Calculated properties

Cr₂O₆V (#8)
functional: r2SCAN+U
magnetic moment: 0.56 μ_B/atom

CaSc₂Si₂ (#136)
functional: DFT-r2SCAN
magnetic moment: 0.00 μ_B/atom

LuVGe (I4/mmm)
functional: DFT-r2SCAN
magnetic moment: 0.00 μ_B/atom

Hf4Fe7Co (P-62m)
functional: DFT-r2SCAN
magnetic moment: 1.22 μ_B/atom